Calculated properties

* α-quartz SiO2 (P3221), Mg on Si's site next to N on O's site, charge 0, spin 1/2, about C1 symmetry, nucleus: O with 1 N at 1.34 Å and 1 Si at 1.71 Å, 1.34 Å from the atom with the most spin: HSE06 a_iso(¹⁷O) -28.7 MHz, ¹⁷O axial hyperfine parameter b with A∥ = a + 2b -38.1 MHz, nuclear quadrupole coupling constant of ¹⁷O -12.6 MHz, η 0.44, Voronoi spin population of the atom 0.205 electrons, s-projected spin magnetization within the atom's PAW sphere 0.004 electrons
* monoclinic HfO₂ (#14), nitrogen at the oxygen position, charge 0, spin 1/2, on the O site with 3 Hf at a mean 2.08 Å, about C1 symmetry, nucleus: O with 3 Hf at 2.04 to 2.14 Å, 2.8 Å from the atom with the most spin: PBEsol on HSE06 geometries (remark: this charge is never the stable one) a_iso(¹⁷O) -6.88 MHz, ¹⁷O axial hyperfine parameter b with A∥ = a + 2b -6.89 MHz, nuclear quadrupole coupling constant of ¹⁷O -0.69 MHz, Voronoi spin population of the atom 0.044 electrons